First-principles data

| Compound | Space group | observed | Method | Result |
|---|---|---|---|---|
| orthorhombic Ca2CuO3 (dicalcium cuprate) | Immm | ordered moment = 0.1 μB (for Cu, approximate value) | HSE | magnitude of the largest Cu magnetic moment within atomic spheres 0.64 Bohr magnetons |
| trigonal Ba3Fe2GaO9 | P-3m1 | - | HSE | magnitude of the largest Fe magnetic moment within atomic spheres 3.43 Bohr magnetons |
| monoclinic RbPb2UBr8 | P2/m | - | HSE | magnitude of the largest U magnetic moment within atomic spheres 2.78 Bohr magnetons |
| monoclinic PbZnCo2F8 | P2/m | - | HSE | magnitude of the largest Co magnetic moment within atomic spheres 2.65 Bohr magnetons |
| monoclinic NaCu2(SeO4)2(OH)2 | C2/m | - | HSE | magnitude of the largest Cu magnetic moment within atomic spheres 0.76 Bohr magnetons |
| triclinic Ti5O9 | P1 | - | HSE | magnitude of the largest Ti magnetic moment within atomic spheres 0.65 Bohr magnetons |